DFT results

r²SCAN+SOC predicts that Sn<sub>Ga</sub> in Ga<sub>4</sub>Ir<sub>4</sub>Sr<sub>3</sub> (I-42m) (1 in every 12 substituted) has a DOS within ~0.4 eV of E<sub>F</sub> of 0.511 states/eV per atom.

DFT (r2SCAN) gives Br<sub>O</sub> in cubic perovskite BZO (1 in every 24 substituted) an average distance from the dopant site to its 2 nearest neighbors of 2.519 Å and a change in average atomic volume of 3.318 %.

WC predicts that κ-AlCCo<sub>3</sub> has a DOS within ~0.4 eV of E<sub>F</sub> of 0.714 states/eV per atom.

hybrid DFT (HSE06) gives the (100) surface of Zn2TaN3 (Cmc21) (14.6 Å film) an E<sub>vac</sub> − E<sub>CBM</sub> of 2.73 eV.